- vapor-phase conversion of Mo(C6H6)(CO)2 into Mo(C2H5)(C6H6)I(CO)2 via CH3CH2I oxidative addition: ωB97X-D3(BJ) Hirshfeld charge on the Mo in the first reactant 0.32 e, C-I distance (reacting bond in the second reactant) 2.13 Å, C-I Mayer bond order (reacting bond in the second reactant) 1.03, Hirshfeld charge on the C at the reaction site in the second reactant -0.08 e
- vapor-phase conversion of MoI4 into MoH2I4 via H2 oxidative addition: ωB97X-D3(BJ) Hirshfeld charge on the Mo in the first reactant 0.34 e, H-H distance (reacting bond in the second reactant) 0.76 Å, H-H Mayer bond order (reacting bond in the second reactant) 1.00